1. O interstitial in amorphous In-Ga-Zn-O (In:Ga:Zn = 1:4:1), charge -2, as an oxide ion, with O bonded to Ga at 1.88 Å, Zn at 1.99 Å, Zn at 2.06 Å, Ga at 2.22 Å: r²SCAN (remark: a learned potential made the glass) ω_max of the defect (harmonic, host fixed) 543 cm^-1, net atomic charge of that O from Bader analysis -1.30 e
2. O_i in a-InGaZnO₄ (quench rate 270 K/ps), charge -2, as an oxide ion, with O bonded to Ga at 1.96 Å, Zn at 2.09 Å, In at 2.22 Å, In at 2.29 Å: r²SCAN (remark: a learned potential made the glass) ω_max of the defect (harmonic, host fixed) 507 cm^-1, net atomic charge of that O from Bader analysis -1.29 e